Computed values

Ga8Se7S [Cm], sheet, 2 layers | PBE+D3(BJ) (remark: doubtful) | ionization potential 5.6 eV